Computed values

We ran r²SCAN+rVV10 on the (110) surface of Heusler Ni2MnSn (Fm-3m) (8.4 Å film) and found that its E_vac − EF is 4.51 eV.
We ran WC on a film, in (10-10) orientation, of MnSb (about 10 Å thick) and found that its E_vac − EF is 4.59 eV.
We ran GGA-PBE on a (110)-oriented surface of L10 NiMn (P4/mmm, #123) (12.3 Å film) and found that its E_vac − EF is 4.55 eV.
We ran GGA-PBEsol on a (0001)-oriented surface of Ni3Sn (P6_3/mmc, #194) (8.4 Å film) and found that its E_vac − EF is 4.85 eV.
We ran GGA-PBEsol on a (100)-oriented surface of CoNi2Si6 (I4/mmm, #139) (5.7 Å film) and found that its E_vac − EF is 5.00 eV.
We ran GGA-PBE on a film, in (0001) orientation, of Ag (about 7 Å thick, with Au for the outermost Ag) and found that its E_vac − EF is 4.90 eV.
We ran PW91 on Te at the Cl position (Te_Cl) in a sheet of Ge4P2BrCl (1 in 4) (remark: doubtful) and found that its E_vac − EF is 5.36 eV.
We ran GGA-PBE on a (11-20)-oriented surface of LaAl2Ge2 (P-3m1, #164) (6.5 Å film) and found that its E_vac − EF is 3.63 eV.
We ran PBE+D3(BJ) on a 2D slab of CuSnO2 (P4mm, #99) (4 layers) (remark: doubtful) and found that its E_vac − EF is 5.03 eV.
We ran WC on a (001)-oriented surface of TaNb2Al9 (Immm, #71) (17.2 Å film) and found that its E_vac − EF is 4.11 eV.
We ran GGA-PBE on a (100)-oriented surface of Be3Ni (I4/mmm, #139) (7.8 Å film) and found that its E_vac − EF is 4.57 eV.
We ran GGA-PBEsol on a (100)-oriented surface of NbSiAs (P4/nmm, #129) (8.7 Å film) and found that its E_vac − EF is 4.60 eV.
When a film, in (11-20) orientation, of HfSe (about 9 Å thick, with O for the outermost Se) is calculated with GGA-PBEsol, the E_vac − EF is 4.31 eV.
We ran GGA-PBE on a (100)-oriented surface of YNi2B2C (I4/mmm, #139) (3.5 Å film) and found that its E_vac − EF is 4.29 eV.
We ran vdW-DF-C09 on a 2D slab of TaSnSe4 (P2/m, #10) (1 layer) and found that its E_vac − EF is 5.58 eV.
We ran GGA-PBEsol on a (10-11)-oriented surface of GeSb2Te4 (R-3m, #166) (7.3 Å film) and found that its E_vac − EF is 4.57 eV.
We ran PBE+rVV10L on a (110)-oriented surface of MoNiSi (F-43m, #216) (9.9 Å film) and found that its E_vac − EF is 4.85 eV.
When a (001)-oriented surface of FeB-type TiSi (Pnma, #62) (10.0 Å film) is calculated with DFT-LDA, the E_vac − EF is 4.29 eV.
When a (001)-oriented surface of YSc2N3 (Immm, #71) (19.5 Å film) is calculated with GGA-PBE, the E_vac − EF is 3.58 eV.
When a (110)-oriented surface of ordered In0.5Ga0.5 (Pm-3m, #221) (15.0 Å film) is calculated with GGA-PBEsol, the E_vac − EF is 4.10 eV.
We ran r²SCAN on a 2D slab of Y4C4IBr3 (remark: doubtful) and found that its E_vac − EF is 4.38 eV.
We ran r²SCAN on a (010)-oriented surface of TiCoNi2Al2 (Amm2, #38) (4.0 Å film) and found that its E_vac − EF is 4.38 eV.
When a (100)-oriented surface of Ir3Ni2 (C2/m, #12) (11.3 Å film) is calculated with DFT-LDA, the E_vac − EF is 5.48 eV.
When a (010)-oriented surface of Fe3Co (Immm, #71) (4.0 Å film) is calculated with r²SCAN, the E_vac − EF is 4.81 eV.
When the (001) surface of AgFeAs (P4/nmm) (6.1 Å film) is calculated with GGA-PBE (remark: doubtful), the E_vac − EF is 3.52 eV.
Experimentally, CrB2 (P6/mmm) has a work function of 3.36 eV (thermionic constant term, thermionic emission). When a (11-20)-oriented surface of AlB2-type CrB2 (5.9 Å film) is calculated with DFT-LDA, the E_vac − EF is 5.82 eV.
When a (11-20)-oriented surface of PtCoOSe (R3m, #160) (7.9 Å film) is calculated with GGA-PBE, the E_vac − EF is 4.94 eV.
We ran r²SCAN on a (110) film of CdSe (about 8 Å thick, with Te for the outermost Se) and found that its E_vac − EF is 4.76 eV.
Measurements on TiSi2 (Fddd) find a work function of 3.95 eV. When a (010)-oriented surface of C54 TiSi2 (Fddd, #70) (10.3 Å film) is calculated with DFT-LDA, the E_vac − EF is 4.84 eV.
When a (110)-oriented surface of PdNiSi2 (Pmm2, #25) (6.8 Å film) is calculated with DFT-LDA, the E_vac − EF is 4.95 eV.
When the (100) surface of PdNiGe2 (Pmn21) (5.3 Å film) is calculated with GGA-PBE, the E_vac − EF is 4.36 eV.
When a (11-20)-oriented surface of ordered Hf0.5Zr0.5C (R-3m, #166) (8.3 Å film) is calculated with GGA-PBE, the E_vac − EF is 3.62 eV.